First-principles data

We ran r2SCAN-D4/SMD//B3LYP-D4 on NH3-mediated Si–Ge bond hydrolysis in Si(GeH3)3–GeH3 (SiGe cluster model) in water (3 additional explicit water molecules, 1 M etchant, associative mechanism) (remark: this method missed its lab check) and found that its free energy of the pre-reaction complex with respect to the isolated reactants at 25 °C is 28.0 kJ mol⁻¹, its first transition-state free energy with respect to infinitely separated reactants (silicon–oxygen bond formation and hydrogen transfer, 25 °C) is 81.8 kJ mol⁻¹, its G_rel of the 1st intermediate (adduct, T = 25 °C, referenced to separated reactants) is 68.5 kJ mol⁻¹, its Gibbs energy at 25 °C of the second transition state, where the silicon–germanium bond breaks, referenced to infinitely separated reactants is 83.5 kJ mol⁻¹, its Gibbs free energy of the second intermediate (bond cleaved, new group on the central atom) relative to the separated reactants at 25 °C is 57.8 kJ mol⁻¹ and its relative Gibbs energy of the third transition state (hydrogen transfer, 25 °C, separated reactants = 0) is 57.6 kJ mol⁻¹.
We ran r2SCAN on r2SCAN+rVV10 geometries on a polar o-phase (Pca21) HfO2 (001) film with 6 layers of metal ions and vacuum on both sides (polar axis along c, 1×2 supercell, 1 O²⁻ transferred from the negative to the positive surface per 52 Å²) (remark: not checked against measurements; it may have no barrier to the lower form; only metastable) and found that its surface energy σ (mean of both faces) is 2.06 J/m^2, its energy measured from that of the bulk P21/c monoclinic structure is 621.6 meV per cation and its ΔE_vac (P+ surface minus P− surface) is -0.52 eV.
When Sr on Zr's site in monoclinic ZrO2 [P21/c] (charge -1, spin 1/2, about C1 symmetry, nucleus: Zr with 7 O at 2.05 to 2.26 Å, 6.83 Å from the atom with the most spin) is calculated with r2SCAN on HSE06 geometries (remark: this charge is never the stable one; the isotropic part is numerically unsure by about 3 MHz; the isotropic part lacks core polarization; in a test radical the isotropic part was over 25% off the all-electron value), the isotropic component of the ⁹¹Zr hyperfine tensor is -1.94 MHz.
We ran harmonic transition-state theory on optB88-vdW//rev-vdW-DF2 on adsorbed WO2Cl2 reacting with adsorbed Si to give adsorbed WO2Cl plus adsorbed SiCl on the Si-terminated (112) surface of tetragonal WSi2 precovered with 14.5 Si per nm² (lateral cell area: 1.24 nm²) (remark: the same calculation in rev-vdW-DF2 missed its lab check on clean surfaces' barriers; the surface itself rearranges; the search may have missed a lower arrangement of the layer; only an estimate, as no saddle converged; may be too fast, as any rise to the separated fragments isn't counted) and found that its log10 of the forward rate coefficient in s⁻¹ per surface site at 200 °C, for unit coverages of the reactants is 0.5, its log10 of the forward rate coefficient in s⁻¹ per surface site at 300 °C, for unit coverages of the reactants is 2.5 and its log10 of the forward rate coefficient in s⁻¹ per surface site at 400 °C, for unit coverages of the reactants is 3.9.
We ran r2SCAN on a free-standing 1.88 nm thick (101) film of Os2Al3 [I4/mmm] (31 atomic layers, both faces Al-terminated and cut 0.59 Å above the next Al layer) (remark: not checked against measurements; magnetic here, unlike the bulk, perhaps spuriously) and found that its energy per atom relative to the bulk crystal at 0 K (excess atoms referenced to Al metal) is 0.166 eV/atom and its excess energy per unit nominal surface area at 0 K with metallic aluminum as the reference for surplus atoms is 1.83 J/m^2.
When tetrakis(dimethylamino)zirconium on the bare (100) face of Cu (molecular adsorption, coverage 0.99 nm⁻²) is calculated with rev-vdW-DF2 (remark: the same calculation in r2SCAN+rVV10 missed its lab check), the adsorbate binding energy Eb (more negative = stronger binding) is -1.83 eV.
We ran r2SCAN on V_O+H near the SiO2/4H-SiC polar-face interfaces (depth 0.7 Å from interface 2 into amorphous SiO2, 4H-SiC C face (000-1)) (remark: one site in one model; the same calculation in HSE06 missed its lab check) and found that its (+1/0) charge transition level above the VBM of 4H-SiC is 0.94 eV and its (0/-1) charge transition level above the VBM of 4H-SiC is 2.28 eV.
We ran r2SCAN ΔSCF on r2SCAN+rVV10 geometries on a C atom (bonded to 3 H and C; one of 6 alike) of intact adsorbed Mo(NtBu)2(NMe2)2 on am-Al2O3 with a surface OH concentration of 7.2 per nm² (surface concentration Γ = 0.45 nm⁻²) (remark: not checked against measurements; one small patch, and a learned potential made the glass; the surface is metastable, as it has a lower form; at best metastable, as a reacted form is lower; a bond of the surface opens) and found that its core-level C 1s binding-energy shift (relative to C bonded to 3 H and C in gaseous Mo(NtBu)2(NMe2)2) is 0.34 eV, its initial-state part of the C 1s shift (relative to C bonded to 3 H and C in gaseous Mo(NtBu)2(NMe2)2) is 0.85 eV and its final-state (screening) part of the C 1s shift (relative to C bonded to 3 H and C in gaseous Mo(NtBu)2(NMe2)2) is -0.51 eV.
When Ga vacancy point defect near the junction of GaN(0001) and Al0.5Ga0.5N lattice-coherent with it in the plane (6.2 Å inside GaN from interface 1 (GaN Ga face (0001) against Al0.5Ga0.5N), bonded to 4 N, EF at the top of the GaN valence band, μ_Ga = μ(α-Ga)) is calculated with r2SCAN (remark: one site in one model; the defect moves or rebonds away from this site; not checked against measurements), the defect formation energy in charge state +4 is 7.51 eV, the defect formation energy in charge state +3 is 7.11 eV and the defect formation energy in charge state +2 is 7.44 eV.
When Ru(acac)2(CO)2 adsorbed on Al-terminated RuAl(100) precovered with 11.2 H per nm² (1.61 nm² cell, acac: acetylacetonate) is calculated with optB88-vdW//rev-vdW-DF2 (remark: the same calculation in rev-vdW-DF2 missed its lab check on clean surfaces), the adsorption energy ΔE_ads (exothermic negative) is -5.46 eV and the ΔΔE_ads vs. clean surface (positive = weaker binding) is -0.60 eV.
We ran r2SCAN on an O vacancy holding one H in amorphous In-Sn oxide (In:Sn = 9:1) (remark: a learned potential made the glass; not checked against measurements; in r2SCAN it would probably ionise first at most sites) and found that its standard deviation across sites of the minimum activation energy for a single hop of H from a metal to a hydroxyl, in the +1 charge state is 0.22 eV and its site-to-site standard deviation of the lowest H hopping barrier, metal-to-metal hops, q = +1 is 0.62 eV.
We ran HSE06 on an arsenic-for-silicon substitution neighboring an aluminum-for-silicon substitution in quartz (SiO2) [No. 154] (energetically preferred configuration in each charge state) (remark: the supercell may bias an open shell's anisotropy; not checked against measurements) and found that its hydrostatic strain-induced shift in formation energy for charge state q = +1 at ΔV/V = -1.5%, with EF at the valence band maximum is 7 meV, its hydrostatic strain-induced shift in formation energy for charge state q = +1 at ΔV/V = +1.5%, with EF at the valence band maximum is -1 meV, its formation energy at -2% (001) biaxial strain relative to the unstrained crystal, charge state +1, Fermi level at the valence band maximum is -2 meV, its formation energy at +2% (001) biaxial strain relative to the unstrained crystal, charge state +1, Fermi level at the valence band maximum is 24 meV, its formation energy at -1% strain under [100] uniaxial stress relative to the unstrained crystal, charge state +1, energetically most favourable orientation, Fermi level at the valence band maximum is -12 meV and its formation energy at +1% strain under [100] uniaxial stress relative to the unstrained crystal, charge state +1, energetically most favourable orientation, Fermi level at the valence band maximum is 3 meV.
We ran optB88-vdW//rev-vdW-DF2 on the reaction cyclo[CH2CH2CHCHCH2CHCHCH]* → cyclo[CCH2CH2CHCHCHCH2CH]* + H* on Ir(100) (remark: not checked against measurements) and found that its reaction energy E_rxn, non-interacting separate adsorbates is -0.08 eV.
When an iron-for-gallium substitution neighboring a fluorine-for-oxygen substitution in beta-Ga2O3 (charge 0, spin 2, on the O site with 3 Ga at a mean 1.91 Å and the Ga site with 6 O at a mean 2.00 Å, about C1 symmetry, nucleus: Fe with 5 O at 1.98 to 2.19 Å and 1 F at 2.26 Å, part of the defect and with the most spin) is calculated with DD-PBE0 on HSE06 geometries (remark: transition-metal guests' couplings missed their lab check; the orbital term is left out, and may be large), the ⁵⁷Fe isotropic HFC constant is -19.7 MHz and the iron-57 axial hyperfine constant (A∥ − A_iso)/2 is 5.91 MHz.
When the gas-phase dissociative electron attachment e⁻ + SbCl3(OMe2) → SbCl2(OMe2)⁻ (as loosely held pieces) + Cl is calculated with PBE0-D3(BJ)//ωB97X-D3(BJ) (remark: not checked against measurements; a ground state's spin is unsure), the Eth (thermochemical, 0 K) is 1.64 eV.
We ran RPBE at r2SCAN's lattice on a nitrogen-for-oxygen substitution neighboring an aluminum-for-lanthanum substitution in hexagonal La2O3 [No. 164] (charge +4, at a 4-fold site of O, C1 symmetry, local vibrational mode: the 3rd highest of 6, mainly a stretch of O-Al) (remark: its lab check passed, but had no case like this) and found that its harmonic vibrational wavenumber is 744 cm^-1.